Computed values

DFT-r2SCAN predicts that magnesium metasilicate (MgSiO₃) in Pbcn, No. 60 has an rms vibrational amplitude of magnesium along a single axis at T = 298 K of 0.075 Å, an rms vibrational amplitude of silicon along a single axis at T = 298 K of 0.062 Å and an rms vibrational amplitude of oxygen along a single axis at T = 298 K of 0.081 Å.